{"formula": "Au₄Ag₅InSn₂", "sg": "#156", "case": "Ga on the Sn site (Ga(Sn)) (site 1 of 2), 1 in 8", "xc": "HSE06 hybrid DFT", "D(E) averaged from about 0.4 eV below to about 0.4 eV above EF [states/eV per atom]": 0.264}
{"formula": "Ca₄Bi₆O₁₃", "sg": "#6", "case": "Ba on the Ca site (Ba(Ca)), 1 in 8", "xc": "r2SCAN meta-GGA", "substitutional energy [eV]": 0.91}
{"formula": "TiCoPtCu", "sg": "#47", "xc": "PBEsol+DMFT", "long-time d-shell moment in the paramagnet (maximum over sites) [μB]": 0.077, "largest instantaneous d-shell moment m_inst [μB]": 1.591}
{"formula": "Ti₃Sn (0 1 0) surface", "sg": "#63", "case": "5.2 Å film", "xc": "r2SCAN meta-GGA", "E_surf [J/m^2]": 1.69}
{"formula": "Cs3KLi2Sb2", "sg": "Pm", "xc": "r2SCAN meta-GGA", "mixing energy relative to K₂LiSb and Cs₂LiSb in the Cmcm structure [meV per atom]": 9.893}
{"formula": "Mo₂Ru₃Co₃", "sg": "#187", "xc": "r2SCAN meta-GGA", "D(E) averaged from about 0.4 eV below to about 0.4 eV above EF [states/eV per atom]": 0.841}
{"formula": "erbium monosulfide (ErS)", "sg": "#225", "xc": "HSE06 hybrid DFT", "remark": "not the ground state", "net magnetization [μB/atom]": 1.20}
{"formula": "SrSn₅Te₆ (0 1 0) surface", "sg": "#12", "case": "6.7 Å film", "xc": "r2SCAN meta-GGA", "E_vac − EF [eV]": 4.67}
{"formula": "Ag₃AsSe₄", "sg": "#215", "case": "Si on the As site (Si(As)), 1 in 4", "xc": "DFT-LDA", "D(E) averaged from about 0.4 eV below to about 0.4 eV above EF [states/eV per atom]": 0.468}
{"formula": "Co2Ag3Al3", "sg": "Cm", "case": "(010) surface, 5.7 Å film", "xc": "HSE06 hybrid DFT", "net magnetization [μB/atom]": 0.42}
{"formula": "Mg₂Cd₂ZnTe₅", "sg": "#8", "case": "neutral interstitial Cu atom (Cuᵢ), 40-atom cell, from the pure elements", "xc": "DFT-LDA", "remark": "doubtful: it includes the strain energy of another functional's geometry", "E_form [eV]": 1.68}
{"formula": "LiYbPb", "case": "(112̄0) slab, about 10 Å thick, with Na for the outermost Li", "xc": "HSE06 hybrid DFT", "E_vac − EF [eV]": 3.09}
{"formula": "Cd₂HgZn₂S₅ (0 1 0) surface", "sg": "#8", "case": "7.9 Å film", "xc": "r2SCAN meta-GGA", "electron affinity [eV]": 4.17}
{"formula": "TiSe2", "sg": "Fd-3m", "case": "(001) surface, 10.0 Å film", "xc": "vdW-DF3-opt2", "E_vac − EF [eV]": 5.60}
{"formula": "Hf5Ru4Co", "sg": "P4/mmm", "case": "(101) surface, 12.5 Å film", "xc": "HSE06 hybrid DFT", "computed Eg [eV]": 0.00}
{"formula": "L12 Pt3Sn", "sg": "Pm-3m", "case": "Re substituting for Sn, 1 in 8", "xc": "DFT (PBEsol)", "D(E) averaged from about 0.4 eV below to about 0.4 eV above EF [states/eV per atom]": 0.533, "spin polarization near EF [%]": 8.41, "highest spin moment of any atom [μB]": 1.140}
{"formula": "iridium (Ir)", "sg": "#166", "xc": "HSE06 hybrid DFT", "D(E) averaged from about 0.2 eV below to about 0.2 eV above EF [states/eV per atom]": 0.808, "average vF [10⁵ m/s]": 6.670}
{"formula": "HoCoGe₂ (0 0 1) surface", "sg": "#63", "case": "4.1 Å film", "xc": "DFT (PBEsol)", "nearest-neighbor distance averaged over all atoms [Å]": 2.465, "film thickness t from the outermost nuclear positions [Å]": 2.968, "smallest interatomic separation [Å]": 2.327}
{"formula": "Ga₃AlP₃As", "sg": "#6", "case": "neutral Ga antisite on the P site (Ga(P)) (next to 2 Al and 2 Ga), 32-atom cell", "xc": "r2SCAN meta-GGA", "computed largest energy gap near the Fermi level [eV]": 0.921, "computed energy gap between occupied and unoccupied states [eV]": 0.000}
{"formula": "NbSe₂I₂", "sg": "#12", "case": "ultrathin sheet, 2 layers", "xc": "rev-vdW-DF2", "IP [eV]": 5.29}
{"formula": "Y2Si2O7", "sg": "P21/m", "case": "H substituting for O (site 5 of 5), 1 in 28", "xc": "MACE-MPA-0 (machine-learned potential)", "substitutional energy [eV]": 4.75}
{"formula": "YCu₆O₈Cl", "sg": "#225", "case": "neutral Cu vacancy (V(Cu)), 32-atom cell", "xc": "r2SCAN meta-GGA", "mean outward relaxation of the nearest neighbours around the defect [Å]": 0.227, "largest displacement of a host atom [Å]": 0.227}
{"formula": "TlCO₂H (0 0 1) surface", "sg": "#52", "case": "11.7 Å film", "xc": "DFT (PBEsol)", "IP [eV]": 6.25}
{"formula": "Zr₂AlSi₂ (1 0 0) surface", "sg": "#71", "case": "7.7 Å film", "xc": "r2SCAN meta-GGA", "nearest-neighbor distance averaged over all atoms [Å]": 2.591, "film thickness t from the outermost nuclear positions [Å]": 6.201, "smallest interatomic separation [Å]": 2.394}
{"formula": "Rb₂MnI₆", "sg": "#225", "case": "neutral interstitial Rb (Rbᵢ), 36-atom cell", "xc": "MS1", "net spin magnetisation per cell [μB]": 13, "highest spin moment of any atom [μB]": 3.682}
{"formula": "AgCu₁₉", "sg": "#2", "case": "neutral Cu vacancy (V(Cu)) (site 9 of 10), 40-atom cell", "xc": "r2SCAN meta-GGA", "mean outward relaxation of the nearest neighbours around the defect [Å]": -0.027, "largest displacement of a host atom [Å]": 0.052}
{"formula": "Sn₃Ge₂Se₁₀", "sg": "#12", "xc": "r2SCAN meta-GGA", "computed Eg [eV]": 0.44}
{"formula": "Sc₂NiCu₆", "sg": "#12", "xc": "r2SCAN meta-GGA", "formation energy [eV per atom]": -0.16}
{"formula": "Ge₈S₃Se₃Te₂", "sg": "#8", "case": "ultrathin sheet, 2 layers", "xc": "rVV10", "remark": "doubtful", "cleavage energy Ecl [J/m^2]": 0.47}
{"formula": "Ta₂Nb₂Mn", "sg": "#139", "case": "neutral Nb vacancy (V(Nb)), 25-atom cell, from the pure elements", "xc": "DFT (PBEsol)", "E_form [eV]": 2.92}
{"formula": "Pd5InGe", "sg": "P4/mmm", "xc": "DFT-LDA", "D(E) averaged from about 0.4 eV below to about 0.4 eV above EF [states/eV per atom]": 0.426}
{"formula": "Zr₃AlS", "sg": "#63", "case": "Hf on the Zr site (Hf(Zr)) (15-fold site), 1 in 18", "xc": "vdW-DF-cx", "D(E) averaged from about 0.4 eV below to about 0.4 eV above EF [states/eV per atom]": 0.689}